Computed values

Within rigid-ion Morse (force field), Ca2ZrTiO6 (space group Fm-3m) is found to have a V/N of 12.6 Å³ per atom.
The (111) surface of Tl2SnCl6 (space group Fm-3m) (11.9 Å film) was studied in DFT-LDA, where its surface energy per unit area equals 0.14 J/m2.